Calculated properties

An O atom (neighbours Ga at 1.77 Å (which has 3 O), Zn at 1.98 Å (4 O), Zn at 2.04 Å (4 O); 3.35 Å from the defect) at an O vacancy (charge +2; the missing O was bonded to 1 Ga and 2 Zn; nearest metals Zn at 1.7 Å, Ga at 2.6 Å, Zn at 3.1 Å, Zn at 3.2 Å and Ga at 3.3 Å) in a-GaZnO (Ga:Zn = 1:2) (1 eV line broadening, absolute energy scale set by the measured peak of ZnO) was studied in LAK with a full core hole on r2SCAN geometries (remark: such values missed their lab check; a learned potential made the glass), where its peak energy of the O K-edge absorption (5th of 5 peaks) equals 545.3 eV.

Within RPBE ΔSCF on r2SCAN+rVV10 geometries, an N atom (bonded to C and Ta, and to Mo of the surface) of intact adsorbed Ta(NtBu)(NEt2)3 on bare Mo(110) (coverage 0.65 per nm²) (remark: not checked against measurements) is found to have a core-level N 1s binding-energy shift (relative to N bonded to C and Ta in gaseous Ta(NtBu)(NEt2)3, after adding the adsorbate-free surface's work function) of -0.08 eV.

Within PBEsol ΔSCF on r2SCAN+rVV10 geometries, a surface Hf atom (bonded to 6 O; 0.9 Å below the adsorbate-free surface's top heavy atom) beside intact adsorbed Ru(EtCp)2 on HfO2(001) (monoclinic, clean surface) (surface concentration Γ = 0.95 nm⁻²) (remark: its lab check passed, but had no case like this; the surface is metastable, as it has a lower form; partly dissociated, with a bond stretched by over 18%; its calibration, in a metal, may not carry over; a bond of the surface opens; less sure, as electrons probably drifted into a level that the hole pulls down; less sure for a transition metal in a compound) is found to have a core-level Hf 4f7/2 binding energy (from the vacuum level of the adsorbate-free surface, calibrated to one measured line) of 21.63 eV.

The etch step (*C)2(*CF)CF + HF(g) → (*C)2CF2 + *CHF (HF breaking the C-C dimer bond) on diamond(100)-(2×1) with 1 F per dimer carbon (2 per dimer) (cell area 1.01 nm²) was studied in r2SCAN+rVV10, where its zero-point correction to the activation barrier (from the adsorbed state) equals 0.04 eV, its zero-point correction to the transition-state energy (relative to the separated reactants) equals 0.06 eV, its zero-point correction to the adsorption energy before reaction equals 0.01 eV and its zero-point correction to the reaction energy (from the separated reactants to the product) equals 0.21 eV.

Within rev-vdW-DF2//r2SCAN+rVV10, the reaction GeH4(g) → GeH3* + H* (dissociative adsorption; GeH3 goes to the Ga atom and H to the P atom) at two bonded surface atoms (bare Ga and bare P) on pristine GaP(110) (cell area 1.25 nm²) (remark: not checked against measurements) is found to have an adsorption energy before reaction (negative if bound) of -0.35 eV, a reaction energy (from the separated reactants to the product) of -0.13 eV and a reaction energy (from the separated reactants to the product, at the best site found) of -0.83 eV.

Within harmonic transition-state theory on RPBE//rev-vdW-DF2, SiHCl3* → SiCl3* + H* on Si-terminated IrSi(011) (b < a < c) with 19.1 Ir nm⁻² preadsorbed (supercell area of 1.57 nm²) (remark: may be too fast, as any rise to the separated fragments isn't counted; further bonds break past the saddle) is found to have a log10 of the reaction probability per collision from the gas (300 °C) of -8.3.

the vapor-phase ligand metathesis of ScBr3 with SiH2I2 giving ScBr2I and SiH2BrI was studied in r2SCAN-D4//ωB97X-D3(BJ) (remark: not checked against measurements), where its activation enthalpy at 298 K (from separated reactants, singlet path) equals 10.2 kJ/mol.

Ta_Si at the 90° Shockley partial in Si (Fd-3m, No. 227) (Burgers vector 1/6⟨112⟩, line along ⟨110⟩, glide plane (111), core structure: glide set, with the double-period reconstruction, one defect per 15.4 Å of line) was studied in r2SCAN, where its distance from Ta to its nearest atom (at the core, charge 0) equals 2.41 Å, its Löwdin charge of Ta (at the core, charge 0) equals 0.51 e, its Hirshfeld moment of Ta (at the core, charge 0) equals 0.54 μB, its distance of its best site from the core's centre (charge 0) equals 0.4 Å and its excess Voronoi volume of its best site in the clean core (charge 0) equals 2.3 %.